First-principles data

HSE12s predicts that the (010) surface plane of Ba2Au6AgZn in C2/m, monoclinic (6.9 Å slab) (remark: doubtful) has a density of states N(E) averaged over approximately E_F ± 0.2 eV of 0.274 states/eV per atom. HSE12s gives a (110)-cut slab of TaNbVW (ca. 11 Å thick, outermost niobium exchanged for molybdenum) a density of states N(E) averaged over approximately E_F ± 0.2 eV of 0.902 states/eV per atom. r²SCAN predicts that the (110) surface plane of Pt3AuZn4 in P4/mmm, tetragonal (6.0 Å slab) (remark: doubtful) has a density of states N(E) averaged over approximately E_F ± 0.2 eV of 0.358 states/eV per atom. HISS predicts that the (100) surface plane of Y8ZnAl2 in C2/m, monoclinic (8.8 Å slab) has a density of states N(E) averaged over approximately E_F ± 0.2 eV of 0.506 states/eV per atom.